Calculated properties

r2SCAN run on Rb2HgSnTe4 [I-42m], (110) surface (remark: may be polar) finished: surface energy = 0.4 J/m²
r2SCAN run on Ti2Mn4Al3 [P-3m1], no spin finished: calculated band gap = 0.0 eV
HSE06 run on magnesium orthogermanate [Fd-3m] finished: calculated band gap = 5.2 eV [measured: Mg2GeO4 (spinel, Fd-3m): optical gap 5.1 eV (film, spectroscopic ellipsometry)]
HSE06, with r2SCAN's spin-orbit correction run on Al2SiTe [I-42d] finished: calculated band gap in the cell = 1.47 eV
GW (G0W0 from HSE06) run on LaBi2O4Br [P21/c], start: HSE06 finished: calculated band gap = 3.9 eV
r2SCAN run on Hf6RuGa2 [P-62m], (11-21) surface finished: surface energy = 1.9 J/m²
r2SCANh run on MnGe2Se4 [Pnma] finished: volume = 26 Å³ per atom
r2SCAN+rVV10 run on Cs3SbS3 [P2_13], (310) surface (remark: perhaps lowered by a distortion) finished: surface energy = 0.3 J/m²
r2SCAN run on LaCrSe3 [Pnma] finished: bulk modulus = 75 GPa
r2SCAN run on Rh3Zn5 [Cmmm] finished: shear modulus = 46 GPa, Young's modulus = 127 GPa
r2SCAN run on DyPt2Si2 [I4/mmm] finished: density = 11.88 g/cm³, energy above competing phases = 72 meV/atom, states at Fermi level = 0.52 per eV per atom
r2SCAN+rVV10 run on NaMn3Se6 [P-3m1], (0001) surface finished: surface energy = 0.2 J/m²